First-principles data

We ran MACE-MPA-0+D3(BJ) (machine-learned potential) on cinnabar-type CdTe [P3221] and found that its compression modulus is 48 GPa. Experimentally, CdTe (4-coordinated) has a bulk modulus of 42 GPa. We ran rev-vdW-DF2 on ScB5As6 [Amm2] and found that its density of electronic states g(E) within roughly 0.4 eV on either side of the Fermi level is 0.361 states/eV per atom. We ran DFT (r2SCAN) on a 2D form of ZrHf2S4Se2 and found that its VBM depth below vacuum is 6.34 eV. When pyrochlore bismuth tin oxide [Fd-3m] (+4.5% equibiaxial strain in (001)) is calculated with WC (remark: doubtful), the harmonic mean of the directional hole effective masses is 3.103 mₑ.